{"compound": "surface reaction CH₃CHCH₃* → CH₃CCH₃* + H* over η2-CuAl(001) (Al/Cu termination, b < c < a setting)", "method": "harmonic transition-state theory on rev-vdW-DF2", "remark": "this method missed its lab check on barriers", "200 °C forward rate constant, log10(k/s⁻¹)": -1.7, "300 °C forward rate constant, log10(k/s⁻¹)": 1.0, "400 °C forward rate constant, log10(k/s⁻¹)": 2.9, "base-10 logarithm of the per-site reverse rate constant in s⁻¹ at 300 °C and unit coverages": 6.2}
{"compound": "amorphous In-Ga-Zn-O (In:Ga:Zn = 1:2:1)", "system": "Ga atom (with a share of the trapped electrons; neighbours O at 1.89, 1.92 and 2.00 Å; nearest metal In at 2.75 Å; 1.61 Å from the defect) at an O vacancy with one H 2.3 Å away (charge -1; as H on metal; the missing O was bonded to 1 In, 2 Ga and 1 Zn; the metals nearest to the vacant site are Ga at 1.6 Å, In at 1.7 Å, Ga at 2.5 Å, Zn at 2.6 Å and In at 3.7 Å)", "method": "r2SCAN", "remark": "such values missed their lab check; a learned potential made the glass; metals trap two of the electrons, and in HSE06 such forms are almost never as stable as charge +1", "quadrupole interaction constant C_Q of the ⁷¹Ga nucleus [MHz]": -22.7, "asymmetry parameter η of the electric field gradient tensor": 0.85}
{"compound": "SiO₂(101) (α-cristobalite, 4.9 single silanols/nm²)", "system": "band of the O-H stretch of hydrogen-bonded OH bonded to In and Si (one mode per cell) at the reacting site after the step In-O-H* + HfCl4 → In-O-HfCl3* + HCl (earlier: InMe3 binds at O-H and loses Me as CH4, then H2O replaces the grafted group's Me with OH, releasing CH4 (twice)), 1.6 nm² cell", "method": "PBEsol", "remark": "not checked against measurements; another conformer than in r2SCAN+rVV10; the product may have lower forms; rough, from few k-points", "infrared band strength per cell, summed over the two in-plane axes [km/mol]": 1100}
{"compound": "near-interface V_O–F complex for a-Al₂O₃ on SnO(001)", "system": "1.1 Å into the amorphous Al2O3 from interface 1", "method": "HSE06+D3(BJ)", "remark": "one site in one model; includes a wider rearrangement of the stack; not checked against measurements", "energy released on binding a free F atom, with the defect in charge state 0 both before and after [eV]": 4.98}
{"compound": "C on O's site with added H near the interface of amorphous Al2O3 on amorphous InGaZnO4", "system": "1.2 Å into the amorphous InGaZnO4 from interface 1", "method": "HSE06", "remark": "one site in one model; the passivant doesn't stay bonded at the defect; its depth differs with its charge; this method missed its lab check", "isotropic C1̄3 HFC of the atom with the most spin, q = +6 [MHz]": 561.2}
{"compound": "interstitial H near the interfaces of the HfO₂/SiO₂ stack on Si(110)", "system": "0.6 Å into the Si from interface 1, the upper (110) face of Si against SiO2, bonded to 1 Si at charge +1, bonded to 1 Si at charge -1", "method": "r2SCAN", "remark": "one site in one model; its depth differs with its charge; the same calculation in HSE06 missed its lab check", "U_eff (q = 0) [eV]": -0.54}
{"compound": "Ta", "space_group": "Im-3m", "system": "randomly placed Ga atoms on Ta sites, 3.0 per 100 lattice sites", "method": "PBEsol", "RMS atomic displacement from lattice sites [Å]": 0.02, "largest principal strain against the perfect crystal at equal volume, in any cell, uncertain by up to 2 points [%]": 0.2}
{"compound": "ZrSiO4", "space_group": "I41/amd", "system": "La on Zr's site next to interstitial H, charge -1, spin 1/2, about C1 symmetry, nucleus: Zr with 8 O at 2.15 to 2.36 Å, with the most spin", "method": "HSE06", "remark": "this charge is never the stable one", "net unpaired spin inside the atomic Voronoi polyhedron [electrons]": 0.719, "spin-up minus spin-down s occupation in the atom's PAW sphere [electrons]": 0.063, "net p-electron spin within the atom's projector augmented-wave sphere [electrons]": -0.003, "N_d↑ − N_d↓ in the atom's PAW sphere [electrons]": 0.568, "f component of the site's PAW-sphere spin magnetisation [electrons]": 0.001}
{"compound": "dissociation of adsorbed HCOOH into adsorbed COOH and H on Ru(0001) with 1.3 preadsorbed Cp ligands per nm²", "system": "1.59 nm² cell", "method": "harmonic transition-state theory on rev-vdW-DF2", "remark": "this method missed its lab check on clean surfaces' barriers", "200 °C forward rate constant, log10(k/s⁻¹)": 10.7, "300 °C forward rate constant, log10(k/s⁻¹)": 11.0, "400 °C forward rate constant, log10(k/s⁻¹)": 11.2, "base-10 logarithm of the per-site reverse rate constant in s⁻¹ at 300 °C and unit coverages": 3.4}
{"compound": "cubic GaP", "system": "substitutional Mo impurity at the Ga site (MoGa), net spin 2 μB at charge +1 and 1 μB at charge 0", "method": "HISS", "total mass-weighted distortion ΔQ (+1/0) [amu^½ Å]": 1.03, "largest atom displacement on changing charge state, +1/0 [Å]": 0.03}
{"compound": "amorphous In-Ga-Zn-O (In:Ga:Zn = 2:3:1)", "system": "O atom (bonded to 1 In and 2 Ga; 3.79 Å from the defect) at an O vacancy holding one H (charge -1; as H on metal; the missing O was bonded to 1 In and 2 Ga; nearest metals In at 1.8 Å, Ga at 1.8 Å, Ga at 2.4 Å, Zn at 2.8 Å and In at 2.9 Å)", "method": "r2SCAN", "remark": "not checked against measurements; a learned potential made the glass; metals trap two of the electrons, and in HSE06 such forms are almost never as stable as charge +1; without the cell's charged background, about 0.2 eV higher per unit of positive charge; with the core hole its sign may differ", "ΔE_B(O 1s, initial state) with respect to the pristine-film O average [eV]": 0.35, "O 1s binding energy shift without final-state effects, relative to the same atom in the absence of the defect [eV]": -0.10}
{"compound": "ordered Hf₀.₅Zr₀.₅O₂", "space_group": "P1̄", "system": "substitutional Mn impurity at the Zr site (MnZr), an ordered alloy", "method": "r²SCAN with HSE06 band edges", "remark": "such peaks were too low in GaN; this method missed its lab check on levels", "luminescence band maximum for radiative capture of a hole by the defect with charge -2 [eV]": 1.90}
{"compound": "N-for-O substitution in amorphous Ga-Zn oxide with 1 Ga to every 1 Zn", "system": "at an O site originally bonded to Ga at 1.86 Å, Ga at 1.87 Å, Zn at 1.93 Å", "method": "DD-PBE0", "remark": "a learned potential made the glass; not checked against measurements, and a related check on crystals missed; a single hole may be bound too weakly; one site in one model", "effective U parameter (correlation energy) [eV]": 0.90}
{"compound": "amorphous Ga-Zn oxide (Ga:Zn = 1:5)", "system": "O atom (bonded to 4 Zn at 1.87 to 2.02 Å) (the higher in coupling of 2 such), defect-free, quenched sample 6", "method": "r²SCAN with semicore states", "remark": "such values missed their lab check; a learned potential made the glass", "NQCC C_Q for ¹⁷O [MHz]": 2.47}
{"compound": "bare rutile SnO2(110)", "system": "reaction Sn* + TaF5(g) → [1 Ta in Sn's place, with 1 F adsorbed]* + SnF4(g) at a top Sn atom (originally bonded to 5 O), 1.29 nm² cell", "method": "rev-vdW-DF2//r²SCAN+rVV10", "remark": "not checked against measurements; sensitive to the slab's thickness", "reaction energy of the conversion [eV]": 1.00}
{"compound": "cubic SrTiO3 (Pm-3m) with H on 2.08% of the O sites (1.0×10²¹ cm⁻³)", "system": "periodic array of neutral dopants, at the undoped r2SCAN lattice, no spin-orbit coupling", "method": "r2SCAN", "remark": "not checked against measurements", "Fermi level position above the CBM [eV]": 0.148}
{"compound": "C", "space_group": "Fd-3m", "system": "As on C's site next to interstitial C, charge +2, spin 1/2, about Cs symmetry, nucleus: C with 4 C at 1.35 to 1.55 Å, 2.3 Å from the atom with the most spin", "method": "PBEsol on HSE06 geometries", "isotropic ¹³C hyperfine coupling constant [MHz]": 34.8, "dipolar part of the ¹³C hyperfine interaction, (A∥ − A_iso)/2 [MHz]": 3.19, "net unpaired spin inside the atomic Voronoi polyhedron [electrons]": 0.021}
{"compound": "reaction Ni(tmeda)Cl2* + Si* → Ni(tmeda)Cl* + SiCl* on Ni/Si-terminated NiSi(111) precovered with 2.6 Si per nm²", "system": "1.54 nm² cell, tmeda: tetramethylethylenediamine", "method": "harmonic transition-state theory on optB88-vdW//rev-vdW-DF2", "remark": "the same calculation in rev-vdW-DF2 missed its lab check on clean surfaces' barriers; an adsorbed state may be short-lived; may be too fast, as any rise to the separated fragments isn't counted; further bonds break past the saddle", "log10 of the forward rate constant in site⁻¹ s⁻¹ at 200 °C and unit coverages": 7.7, "log10 of the forward rate constant in site⁻¹ s⁻¹ at 300 °C and unit coverages": 8.6, "log10 of the forward rate constant in site⁻¹ s⁻¹ at 400 °C and unit coverages": 9.2}
{"compound": "phosphorus-doped oxide (PSG) with 1 P per 8 Si (Si₃₂P₄O₇₄ cell)", "system": "reaction P=O + HCl → P(Cl)-OH of one molecule with one P=O bond, at one 1.45 Å bond picked for a low transition state and for a low product, with the attacked P bonded to 4 O, and the double bond's O to 1 P", "method": "transition-state theory on r²SCAN+rVV10", "remark": "not checked against measurements; the glass is a bond-switching model; rough, as the saddle's unstable mode wasn't resolved; a higher saddle may lie on the way; no tunnelling or back reaction", "log10 prefactor (s⁻¹, incl. ZPE term, 900 °C)": 12.6}
{"compound": "amorphous In-Ga-Zn-O (In:Ga:Zn = 2:1:3)", "system": "O atom (bonded to 1 In and 3 Zn; 2.16 Å from the defect) at an O vacancy (charge +2; the missing O was bonded to 3 In and 1 Zn; nearest metals In at 2.2 Å, Zn at 2.4 Å, In at 2.4 Å, In at 2.5 Å and Zn at 2.8 Å)", "method": "r2SCAN", "remark": "such values missed their lab check; a learned potential made the glass", "NQCC C_Q for ¹⁷O [MHz]": 2.12, "asymmetry parameter η of the electric field gradient tensor": 0.41}
{"compound": "wurtzite AlN", "space_group": "P6₃mc", "system": "substitutional Mo impurity at the Al site (MoAl), net spin 2 μB at charge +1 and 1 μB at charge 0", "method": "r2SCAN", "remark": "the spin is unsure; such energies were too low in their lab check", "classical (Franck-Condon) emission energy for radiative electron capture at charge +1 [eV]": 0.88, "Franck-Condon photoionization energy for electron release from charge 0 [eV]": 2.31, "E_em^vert (h⁺ capture, initial q = 0) [eV]": 2.60, "vertical optical transition energy for hole ionization at q = +1 [eV]": 4.02}
{"compound": "gas-phase ligand exchange Ir(cod)Cp + Al(CH3)3 → Ir(CH3)(cod) + Al(CH3)2Cp", "system": "cod: 1,5-cyclooctadiene", "method": "transition-state theory with Eckart tunneling on PW6B95-D3(BJ)//ωB97X-D3(BJ)", "remark": "not checked against measurements; in ωB97M-V at 300 °C it's limited by the products' separation, so only an upper bound; part of the path wasn't followed, so the barrier may be higher", "log10 rate constant (cm3 molecule-1 s-1, 100 °C, high-P limit)": -31.6, "log10 rate constant (cm3 molecule-1 s-1, 200 °C, high-P limit)": -26.6, "log10 rate constant (cm3 molecule-1 s-1, 300 °C, high-P limit)": -23.4, "log10 rate constant (cm3 molecule-1 s-1, 400 °C, high-P limit)": -21.1}
{"compound": "Ge–Ge bond cleavage in GeH₂(OH)-GeH₃ (Ge cluster model) by H2O, assisted by H₃PO₄, in aqueous solution", "system": "3 further explicit waters, etchant at 1 mol/L, direct path with no adduct", "method": "ωB97M-V/C-PCM//B3LYP-D4", "remark": "this method missed its lab check", "Gibbs energy change ΔG for forming the prereaction complex from the separated reactants at 25 °C [kJ/mol]": 19.8, "ΔG(TS1) vs. separated reactants (Ge-O forms, Ge-Ge breaks, H transfer, 25 °C) [kJ/mol]": 164.5, "Gibbs energy with respect to the infinitely separated reactants of the intermediate with the bond cleaved and a new group attached to the centre at 25 °C [kJ/mol]": 150.2, "ΔG‡(TS2, H transfer) measured from the separated reactants at 25 °C [kJ/mol]": 152.0, "Gibbs free energy change from the separated reactants to the product complex at 25 °C [kJ/mol]": 17.4}
{"compound": "decomposition of SiH₃N(CH₃)₂* to SiH₂N(CH₃)₂* + H* over silicon-terminated NbSi₂(101̄2) with preadsorbed bromine (6.5 atoms/nm²)", "system": "1.53 nm² cell", "method": "optB88-vdW//rev-vdW-DF2", "remark": "the same calculation in rev-vdW-DF2 missed its lab check on clean surfaces' barriers; the surface itself rearranges; the layer rearranges into a higher form than its reference, and a lower one may exist; getting through the layer probably has a higher barrier", "activation energy from the adsorbed reactant [eV]": 0.70, "transition-state level on the energy profile, with the gas-phase reactant as zero [eV]": 0.15}
{"compound": "amorphous-phase Ga₂O₃", "system": "Ga atom (neighbours O at 1.88, 1.93 and 1.94 Å; H at 1.54 Å; nearest metal Ga at 2.76 Å; 1.54 Å from the defect) at an O vacancy holding one H (charge 0; as H on metal; the missing O was bonded to 3 Ga; nearest metals Ga at 1.6 Å, Ga at 1.8 Å, Ga at 2.3 Å, Ga at 3.3 Å and Ga at 3.7 Å)", "method": "r2SCAN", "remark": "a learned potential made the glass; this form is never the stable one in HSE06", "s-like net spin within the atom's PAW radius [electrons]": -0.004, "α minus β p-electron population in the atom's PAW sphere [electrons]": 0.022, "d component of the site-projected spin magnetisation (PAW sphere) [electrons]": 0.011}
{"compound": "gaseous Ru(allyl)(CO)3", "system": "name: (allyl)tricarbonylruthenium", "method": "G0W0@ωB97X-D3(BJ)//ωB97X-D3(BJ)", "remark": "not checked against measurements", "ionisation energy of occupied level 7, counted from the highest, degenerate levels grouped [eV]": 11.7, "ionisation energy of occupied level 8, counted from the highest, degenerate levels grouped [eV]": 13.6, "ionisation energy of occupied level 9, counted from the highest, degenerate levels grouped [eV]": 15.0, "ionisation energy of occupied level 10, counted from the highest, degenerate levels grouped [eV]": 15.4, "ionisation energy of occupied level 11, counted from the highest, degenerate levels grouped [eV]": 15.7, "ionisation energy of occupied level 12, counted from the highest, degenerate levels grouped [eV]": 15.9}
{"compound": "reaction Ti(CH3CH(CH3)O)4* → Ti(CH3CH(CH3)O)3* + CH3CH(CH3)O* on Si-terminated C54-TiSi2(111) precovered with 3.3 N(CH3)2 per nm²", "system": "1.82 nm² cell", "method": "harmonic transition-state theory on r²SCAN+rVV10//rev-vdW-DF2", "remark": "the same calculation in rev-vdW-DF2 missed its lab check on clean surfaces' barriers; only an estimate, as no saddle converged; may be too fast, as any rise to the separated fragments isn't counted", "200 °C forward rate constant, log10(k/s⁻¹)": -10.7, "300 °C forward rate constant, log10(k/s⁻¹)": -7.0, "400 °C forward rate constant, log10(k/s⁻¹)": -4.4, "log10 of the reactive sticking coefficient at 300 °C, neglecting site blocking by the layer": -18.3}
{"compound": "amorphous In-Zn oxide (In:Zn = 1:2)", "system": "O atom (bonded to 4 Zn at 1.94 to 2.01 Å), defect-free, quenched sample 5", "method": "LAK on r²SCAN geometries", "remark": "such values missed their lab check; a learned potential made the glass", "NQCC C_Q for ¹⁷O [MHz]": 1.94}
{"compound": "Si vacancy near the SiO₂/4H-SiC(112̄0) interface", "system": "6.8 Å into the 4H-SiC from interface 1, at a site bonded to 4 C", "method": "HISS", "remark": "one site in one model; the same calculation in HSE06 missed its lab check", "E_t − E_v (-1/-2), 4H-SiC [eV]": 2.95, "E_t − E_v (-2/-3), 4H-SiC [eV]": 3.30}
{"compound": "N₂H₄ on Rh(211) precovered with C5HF6O2 (hfac) at 1.7 per nm²", "system": "1.78 nm² cell, hfac: hexafluoroacetylacetonate", "method": "r²SCAN+rVV10//rev-vdW-DF2", "remark": "the same calculation in rev-vdW-DF2 missed its lab check on clean surfaces; the layer rearranges into a higher form than its reference, and a lower one may exist; the layer has a lower arrangement that the search missed; the search may have missed a lower arrangement of the layer; the slab's lower magnetic state isn't used", "energy of adsorption (negative = exothermic) [eV]": -2.64}
{"compound": "A-type La₂O₃", "system": "substitutional Ge impurity at the La site complexed with a substitutional Al impurity at the La site (GeLa–AlLa), charge 0, spin 1/2, about C1 symmetry, nucleus: O with 5 La at 2.43 to 2.80 Å, 3.11 Å from the atom with the most spin, mean of 2 alike", "method": "PBEsol on HSE06 geometries", "remark": "this charge is never the stable one", "isotropic hyperfine interaction with the oxygen-17 nucleus [MHz]": -9.92, "uniaxial hyperfine constant b of the oxygen-17 nucleus (A∥ = a + 2b) [MHz]": -5.29, "¹⁷O C_Q [MHz]": 0.96, "net unpaired spin inside the atomic Voronoi polyhedron [electrons]": 0.042}
{"compound": "Pt₂Si", "space_group": "I4/mmm", "system": "free-standing 2.96 nm thick (101) film, 27 atomic layers, both faces Pt-terminated and cut 0.82 Å above the next Si layer, 300 K, current along [010]", "method": "r2SCAN", "remark": "not checked against measurements", "width-normalised Sharvin conductance G_Sh/W [G₀/nm]": 15.3, "conductance per unit cross-section in the ballistic limit [×10¹⁵ S/m²]": 0.400, "per-area ballistic conductance ratio (G/A)/(G/A)_bulk": 0.805, "(σ/τ)/(σ/τ)_bulk at equal constant τ": 0.637}